Task: estimate the LAK on r²SCAN geometries result for an O atom (bonded to 2 In and 1 Ga; 3.48 Å from the defect) at interstitial H (charge -1; as H on metal; nearest metals Ga at 1.5 Å, Zn at 2.3 Å, Ga at 2.5 Å, Ga at 2.9 Å and Zn at 3.0 Å) in InGaZnO<sub>4</sub> in the amorphous state (remark: such values missed their lab check; a learned potential made the glass; the structure isn't a minimum in HSE06; usually not the lowest form at this charge).
Answer: quadrupole coupling C_Q of ¹⁷O 1.60 MHz

Task: estimate the ωB97M-V//r²SCAN+rVV10 result for H<sub>2</sub> on the chlorinated monoclinic HfO<sub>2</sub> (-111) surface (Cl: 2.3 terminal, 6.9 bridging per nm²) (0.76 intact molecules per nm²) (remark: not checked against measurements).
Answer: adsorption energy (negative if bound) -0.08 eV

Q: What does rev-vdW-DF2 with HSE06 band edges give for a selenium dopant on an arsenic site in As1 Ga1 (Δμ<sub>i</sub> = 0 for all elements, relative to the elemental phases) (remark: not checked against measurements)?
A: The formation energy with Fermi level in mid gap is -0.09 eV and the most stable charge with Fermi level in mid gap is 1 e.

Task: estimate the PBEsol (partly with r²SCAN force constants) + T-matrix and Boltzmann transport result for interstitial phosphorus in c-BN (+3 charge state, 1 × 10²⁰ defects per cm³, excluding phonon scattering by free carriers) (remark: the same calculation in r2SCAN missed its lab check on dopants that give free carriers; the defect's scattering is probably a little low; from a small supercell, whose images affect the defect strongly).
Answer: reduction of the lattice thermal conductivity at 300 K 65 % and added thermal resistivity at 300 K 2.1 m K/kW

Task: estimate the PBE0-D3(BJ)//ωB97X-D3(BJ) result for gaseous SeOCl2 (name: dichlorooxoselenium) (remark: this method's mean absolute error is over its lab check's limit).
Answer: adiabatic electron affinity 2.86 eV

Task: estimate the HSE06 on r²SCAN geometries result for a Ga atom (bonded to 5 O; 2.37 Å from the defect) at interstitial H (charge +1; as a hydroxyl; nearest metals Ga at 2.4 Å, Zn at 2.4 Å, Ga at 2.6 Å, Ga at 3.1 Å and Ga at 3.2 Å) in amorphous Ga-Zn mixed oxide with a molar Ga-to-Zn ratio of 5:1 (remark: such values missed their lab check; a learned potential made the glass).
Answer: quadrupole coupling C_Q of ⁷¹Ga -10.7 MHz

Task: estimate the RPBE//rev-vdW-DF2 result for the reaction Co(Me-amd)2(g) + Al(N(CH3)2)3(g) → CoAl(s) + 3 CH3NCH2(g) + 2 CH3CN(g) + C2H4(g) + 2 HCN(g) + 9/2 H2(g) (Me-amd: N,N'-dimethylacetamidinate) (remark: this method missed its lab check, putting depositions too far uphill).
Answer: electronic reaction energy 5.94 eV, reaction free energy with each gas at 1 bar (200 °C) -2.67 eV, reaction free energy with each gas at 1 bar (300 °C) -4.15 eV and reaction free energy with each gas at 1 bar (400 °C) -5.63 eV

Q: What does harmonic transition-state theory on r²SCAN+rVV10//rev-vdW-DF2 give for the elementary step N<sub>2</sub>H<sub>4</sub>* → NH<sub>2</sub>NH* + H* on CH<sub>2</sub>CHCH<sub>2</sub>-covered Rh(111) with 3.0 preadsorbed CH<sub>2</sub>CHCH<sub>2</sub> per nm² (simulation cell of 1.01 nm² in the surface plane) (remark: the same calculation in rev-vdW-DF2 missed its lab check on clean surfaces' barriers; any barrier to entering the layer is left out; the slab's lower magnetic state isn't used)?
A: The log10 of the reaction probability per collision from the gas (300 °C, if the layer doesn't block it) is 0.0.

Q: What does RPBE//r²SCAN+rVV10 give for the reaction NH2(surface) + HCl(g) → Cl(surface) + NH3(g) on rearranged form of α-cristobalite SiO2(101) with NH2, after replacing 1.2 NH2 per nm² by Cl (lateral cell area of 1.63 nm²) (remark: not checked against measurements; the surface is metastable, as it has a lower form)?
A: The mean reaction energy (from zero up to this coverage) is -0.41 eV and the mean reaction energy (from 0.6 per nm² up to this coverage) is -0.50 eV.

Task: estimate the transition-state theory on rev-vdW-DF2//r²SCAN+rVV10 (no better than guessing on published processes) result for the initial uptake of bis(ethylbenzene)molybdenum after the inhibitor bis(dimethylamino)dimethylsilane (100 Pa; a full layer wherever it stays) on pristine TiN(100) against an amorphous SiO<sub>2</sub> surface carrying 4.1 OH groups per nm² (P<sub>prec</sub> = 10 Pa) (remark: this method missed its lab check on sticking probabilities; first steps on ideal surfaces, not a film's selectivity; one patch of a glass that a learned potential made; the slab has a lower form; this approach missed its lab check on selectivity; uptake on SiO2 is rough; uptake on TiN(100) is rough).
Answer: log10 of the uptake rate on TiN(100) over that on SiO2 (150 °C) 17.6 and log10 of the uptake rate on TiN(100) over that on SiO2 (250 °C) 13.8

Q: What does rev-vdW-DF2 give for surface decomposition of Co(CO)* to Co* + CO* on the mixed Co/Si termination of CoSi<sub>2</sub>(110) (remark: this method puts whole depositions too far uphill)?
A: The reaction energy (each species adsorbed separately) is -0.18 eV.

Task: estimate the r²SCAN result for the substitutional In-Rh pair (both on Ag sites) in Ag [Fm-3m] (5.05 Å pair in a 108-site cell, parent sites 5.03 Å apart, 2 host atoms common to both first shells).
Answer: change in the relaxation volume on pairing 0.4 Å³, largest displacement of a host atom 0.05 Å, Bader charge of In 0.47 e, shortest In-Ag distance 2.92 Å, displacement of In off the lattice site 0.00 Å and Bader charge of Rh -0.23 e

Q: What does r²SCAN+rVV10 give for a free-standing (0001) film of 6 cation layers cut from wurtzite (P63mc) AlN (2×2 cell, with 1 × (N³⁻ added on the positive face and N³⁻ taken off on the negative face) per 33 Å² cell) (remark: not checked against measurements; unsure, as the film's gap is nearly or fully closed in r2SCAN+rVV10; rough)?
A: The energy of a triplet state above the singlet is 0.8 eV.

Task: estimate the r²SCAN+rVV10//rev-vdW-DF2 result for CH3CH2CH2CH adsorbed on Co(0001) (remark: the same calculation in rev-vdW-DF2 missed its lab check).
Answer: formation energy (against CH4(g) and H2(g)) 2.92 eV

Task: estimate the r²SCAN result for the 180° domain wall on (010) in polar orthorhombic (Pca21) ZrO2 (with the tetragonal pattern kept and the polar layers in register, at -1% biaxial strain across the polar axis) (remark: not checked against measurements).
Answer: wall energy 309.9 mJ/m², barrier for the whole wall to move one step (with oxygen staying in its cation tetrahedron) 35.7 mJ/m² and change in polarization across the wall (with oxygen staying in its cation tetrahedron) 110.6 μC/cm²

Q: What does r²SCAN+rVV10 give for the reaction [C2H2N3]* + MoO2Cl2 → Cl* + [C2H2N3]MoO2Cl at a full inhibitor layer of 1,2,4-triazole (bound by triazole + NH2* → C2H2N3* + NH3; 3.4 per nm²), less one molecule per cell, on amorphous Si3N4 with 4.3 NH2 and 4.3 NH per nm² (1.16 nm² cell) (remark: one patch of a glass that a learned potential made; the slab has a lower form)?
A: The Bader charge of the reacting Si atom at the transition state is 3.04 e, the Bader charge of the reacting N atom at the transition state is -0.94 e, the Bader charge of the reacting Mo atom at the transition state is 2.51 e and the Bader charge of the reacting Cl atom at the transition state is -0.69 e.